Computed values

K12Mg11AlTe12SCl11 [P1] by derived from HSE06, and from the study of self-trapping (r2SCAN+rVV10, with the carrier's self-interaction removed), with any spin-orbit correction => calculated conduction band minimum relative to the small hole polaron level, with any spin-orbit correction to E_g 2.25 eV
Rb₂SrO₂ [#166] by DFT-HSE06 => calculated minimum direct band gap 0.89 eV, mass density 3.62 g/cm^3
Ti2ReRu5Al4 [P-3m1] by DFT-r2SCAN => net magnetization 0.00 Bohr magnetons per atom
NaLiCdSiSe₄ [#7] by r2SCAN+rVV10 => formation energy per atom -0.91 eV/atom